## YSc2GaN4 [Pmmm]
PBEsol results
bulk elastic modulus: 198 GPa

## Ca6W2N6O [R-3]
mTASK results
strong optical absorption onset E_onset at 10 μm⁻¹: 3.062 eV
reflectivity at 589 nm: 16.53 %
real refractive index (589 nm): 2.370
extinction coefficient k at 589 nm: 0.000
real refractive index (193 nm): 2.349
extinction coefficient k at 193 nm: 1.103

## TaMo2VSe8 [P3m1, trigonal], +0.75% uniaxial strain along [11-20]
HSE06 results
net magnetic moment μ: 0.1 μB/atom

## ScB12 [Fm-3m], at 1.5 GPa
BEEF-vdW results
density of electronic states g(E) within roughly 0.4 eV on either side of the Fermi level: 0.081 states/eV per atom

## ZnLi2Br2I2 [P1, triclinic], +1% uniaxial strain along [010]
MACE-MPA-0 (machine-learned potential) results
strain-induced change in total energy: 0.111 meV/atom
longitudinal stress in uniaxial tension (+) or compression (−): 0.109 GPa

## Hg2Be3Se3Te2 [Cm], -1% uniaxial strain along [010]
evGW0@r2SCAN results
calculated Eg^dir: 1.508 eV

## Cu2ZnSnS3Se [Cc], +1% biaxial strain in the (001) plane
r²SCAN results
longest Se bond length in the first coordination shell: 2.564 Å
strain perpendicular to the (001) plane: -0.974 %

## MgCu2Au [I-4m2, tetragonal]
PBEsol results
lowest zone-center optical phonon frequency (negative if imaginary): 106.7 cm⁻¹